Formula  System  Theory  Remark  Average first-shell distance around ruthenium [Å]  Shortest Ru nearest-neighbor distance [Å]  Largest distance from Ru to a nearest neighbor [Å]  Displacement of the Ru atom from its ideal lattice site [Å]  Average bond length of the replaced host atom before doping [Å]  Mean lattice strain Δa/a on cell relaxation [%]
2H-MoSe2 (P63/mmc) with Ru on 4.17% of the Mo sites (6.7×10²⁰ cm⁻³)  bulk layered crystal, periodic array of neutral dopants, at the undoped r2SCAN+rVV10 lattice, site symmetry mm2  r²SCAN+rVV10  not checked against measurements; another form is close in energy, and other methods may prefer it  2.492  2.425  2.526  0.29  2.530  0.020